We ran PW6B95-D3(BJ)//ωB97X-D3(BJ) on the product complex of the gas-phase protolysis Ru(dmpd)2 + CH3OH → Ru(CH3O)(dmpd) + Hdmpd (singlet; Hdmpd: 2,4-dimethyl-1,3-pentadiene, dmpd: 2,4-dimethylpentadienyl) (remark: not checked against measurements) and found that its enthalpy at 298 K relative to the separated reactants is 45.4 kJ/mol.

When the post-reactive complex for WO(CH<sub>3</sub>)<sub>3</sub>Cl + Al(CH<sub>3</sub>)<sub>3</sub> → WO(CH<sub>3</sub>)<sub>4</sub> + Al(CH<sub>3</sub>)<sub>2</sub>Cl (ligand exchange, gas phase) (singlet state) is calculated with PBE0-D3(BJ)//ωB97X-D3(BJ) (ωB97X-V for some structures) (remark: not checked against measurements), the enthalpy at 298 K relative to the separated reactants is -128.7 kJ/mol.

When an intermediate of the gas-phase ligand exchange WO(CH3)2F2 + Al(CH3)3 → WO(CH3)3F + Al(CH3)2F (singlet, with both the old and the new bonds) is calculated with PW6B95-D3(BJ)//ωB97X-D3(BJ) (ωB97X-V for some structures) (remark: not checked against measurements), the enthalpy at 298 K relative to the separated reactants is -102.6 kJ/mol.

We ran PW6B95-D3(BJ)//ωB97X-D3(BJ) on the reactant complex (RC) of the silylation CoCl<sub>2</sub>(g) + Si<sub>2</sub>H<sub>6</sub>(g) → Co(SiH<sub>3</sub>)Cl(g) + SiH<sub>3</sub>Cl(g) (S = 3/2) (remark: not checked against measurements) and found that its enthalpy at 298 K relative to the separated reactants is -44.2 kJ/mol.

When the reactant complex of the gas-phase ligand exchange Ru(Me-amd)2(CO)2 + SiH2I2 → Ru(Me-amd)I(CO)2 + SiH2IN(C(CH3)(NCH3))(CH3) (singlet; Me-amd: N,N'-dimethylacetamidinate) is calculated with PBE0-D3(BJ)//ωB97X-D3(BJ) (remark: not checked against measurements), the enthalpy at 298 K relative to the separated reactants is -52.2 kJ/mol.

When the product complex of the gas-phase silylation MoCp2Cl2 + SiH4 → Mo(SiH3)CpCl2 + CpH (singlet state) is calculated with r²SCAN-D4//ωB97X-D3(BJ) (remark: not checked against measurements), the enthalpy at 298 K relative to the separated reactants is 42.4 kJ/mol.

When an intermediate of the gas-phase ligand exchange Ni(Me-amd)2 + AlH3 → NiH(Me-amd) + AlH2(Me-amd) (singlet, with both the old and the new bonds; Me-amd: N,N'-dimethylacetamidinate) is calculated with ωB97M-V//ωB97X-D3(BJ) (remark: not checked against measurements; spin-contaminated), the enthalpy at 298 K relative to the separated reactants is -217.4 kJ/mol.

We ran ωB97M-V//ωB97X-D3(BJ) on the pre-reactive complex of the gas-phase protonolysis reaction WOF<sub>4</sub> + (CH<sub>3</sub>)<sub>3</sub>CNH<sub>2</sub> -> WO((CH<sub>3</sub>)<sub>3</sub>CNH)F<sub>3</sub> + HF (singlet state) (remark: not checked against measurements) and found that its enthalpy at 298 K relative to the separated reactants is -118.7 kJ/mol.

When the reactant complex of the gas-phase oxidative addition RuH2(PF3)3 + HI → RuH3I(PF3)3 (singlet) is calculated with PW6B95-D3(BJ)//ωB97X-D3(BJ) (remark: not checked against measurements), the enthalpy at 298 K relative to the separated reactants is -83.4 kJ/mol.

When the reactant complex of the gas-phase protolysis Cu(hfac)(vtms) + CH3OH → Cu(CH3O)(vtms) + Hhfac (singlet; Hhfac: hexafluoroacetylacetone (enol), hfac: hexafluoroacetylacetonate, vtms: vinyltrimethylsilane, SiC5H12) is calculated with PW6B95-D3(BJ)//ωB97X-D3(BJ) (remark: not checked against measurements), the enthalpy at 298 K relative to the separated reactants is -28.0 kJ/mol.

When the reactant complex of the gas-phase protolysis WOF4 + CH3C(O)OH → WO(CH3C(O)O)F3 + HF (singlet) is calculated with PBE0-D3(BJ)//ωB97X-D3(BJ) (remark: not checked against measurements), the enthalpy at 298 K relative to the separated reactants is -91.4 kJ/mol.

We ran r²SCAN-D4//ωB97X-D3(BJ) on the reactant complex of the gas-phase ligand exchange Ru(CH3)Cp(CO)2 + Al(CH3)3 → Ru(CH3)2(CO)2 + Al(CH3)2Cp (singlet state) (remark: not checked against measurements) and found that its enthalpy at 298 K relative to the separated reactants is -27.4 kJ/mol.